Q: What does RPBE//rev-vdW-DF2 give for Ir(CH2CHCH2)2 adsorbed on Si-terminated IrSi(011) (axes b < a < c) (remark: the same calculation in rev-vdW-DF2 missed its lab check)?
A: The E_f [reference phases: Ir(s), CH₄(g), H₂(g)] is 6.82 eV.

Task: estimate the r2SCAN-D4//ωB97X-D3(BJ) result for the polar dissociation of an isolated RuCl₃(OH) molecule to RuCl₂(OH)⁺ and Cl⁻ by electron impact (remark: not checked against measurements).
Answer: thermochemical onset at 0 K 7.95 eV